* amorphous SiO2 (4.1 OH/nm²), etch step (*O)Si(OH)3 + H2O(g) + H2O(g) → *OH + H2O(g) + Si(OH)4(g) (H2O breaking the last Si-O back bond, with a second H2O as the proton's relay; once the site has reacted with 1 H2O), initial Si site coordination: 4 O at 1.61/1.62/1.63/1.64 Å, A_cell = 1.45 nm²: r2SCAN+rVV10 (remark: one patch of a glass that a learned potential made; one site of one small amorphous model; the surface is metastable, as it has a lower form) Bader charge of the reacting Si at the TS 3.33 e
* amorphous Si3N4 with surface densities of 4.3 NH2 and 4.3 NH per nm², reaction NH2* + HexSH → C6H13S* + NH3 (HexSH = hexanethiol), surface cell area 1.16 nm²: r2SCAN+rVV10 (remark: one patch of a glass that a learned potential made; the slab has a lower form) net Bader charge of the reacting Si atom at the TS 3.10 e, net Bader charge of the reacting N atom at the TS -1.42 e, net Bader charge of the reacting S atom at the TS -0.63 e, net Bader charge of the reacting H atom at the TS 0.46 e